DFT results

Q: What does DFT (PBEsol) give for Be3CdS3Se (R3m)?
A: The orientationally averaged effective hole mass (harmonic average) is 0.457 m_0, the Voigt–Reuss–Hill shear modulus is 40.81 GPa, the VRH Young's modulus is 104.3 GPa, the C11 is 132.3 GPa and the C12 is 43.89 GPa.

Q: What does HSE06 hybrid DFT give for L10 AuCu (P4/mmm) (+1% uniaxial strain along [110])?
A: The calculated band gap is 0.00 eV.

Q: What does N12-SX give for SrGeAs2O8 (C2/m)?
A: The calculated band gap is 5.17 eV.

Q: What does PBEsol+DMFT give for orthorhombic MoCo2 (Cmcm, orthorhombic) (external pressure of 5 GPa)?
A: The largest long-lived d-shell local moment in the paramagnetic state is 0.252 μ_B, the max. d-shell μ_inst is 1.756 μ_B and the quasiparticle mass enhancement factor m*/m_b is 1.474.

Task: estimate the GAM result for orthorhombic GaHBr (Immm, orthorhombic).
Answer: formation enthalpy -0.50 eV atom⁻¹

Task: estimate the r2SCAN meta-GGA result for rhombohedral Na2PbGeBr6 (R3, rhombohedral) (external pressure of 3 GPa).
Answer: frequency of the lowest Γ-point optical mode (negative values denote imaginary frequencies) 42.11 cm⁻¹, average high-frequency dielectric constant 4.635 and directionally averaged long-wavelength refractive index 2.153

Q: What does HSE06 hybrid DFT give for trigonal Ni2In2Ge (P-3m1, trigonal)?
A: The mean density of states in a window of roughly ±0.2 eV centred on E_F is 0.249 states/eV per atom.

Task: estimate the r2SCAN+D3(BJ) result for monoclinic HfZrS4 (C2/m, monoclinic) (ε_[010] = -1.5%, uniaxial).
Answer: unit cell dimension a 12.16 Å, lattice constant b 3.594 Å, cell parameter along the c axis 6.337 Å, crystallographic density D_x 4.843 g/cm3, average nearest-neighbor distance ⟨d_NN⟩ 2.535 Å and minimum first-shell coordination distance d_min of S 2.529 Å

Q: What does r2SCAN meta-GGA give for orthorhombic Pd4AuCuSn2 (Amm2, orthorhombic)?
A: The room-temperature resistivity is 16.4 uOhm cm.

Q: What does HISS give for rhombohedral MnPtF6 (R-3, rhombohedral)?
A: The calculated band gap is 4.96 eV.

Q: What does HISS give for trigonal La2AgIn3 (P3m1, trigonal) (external pressure of 6 GPa)?
A: The calculated band gap is 0.00 eV.

Q: What does r2SCAN meta-GGA give for rhombohedral LiNa2BiBr6 (R3, rhombohedral)?
A: The cell volume per atom is 31.3 Å^3/atom.